Simulation summary

solid Al2(dmae)2(Me)4, molecular crystal, space group Pccn, 4 formula units per primitive cell, hypothetical packing copied from the In analogue | r2SCAN+rVV10//rev-vdW-DF2 (remark: the same calculation in rev-vdW-DF2 missed its lab check on differences between like compounds; melting and decomposition are ignored) | log₁₀[p_vap(25 °C)/Pa]: -4.0 | log₁₀[p_vap(75 °C)/Pa]: -0.9 | log₁₀[p_vap(125 °C)/Pa]: 1.4 | log₁₀[p_vap(175 °C)/Pa]: 3.1 | sublimation temperature at 1 Torr vapor pressure: 418 K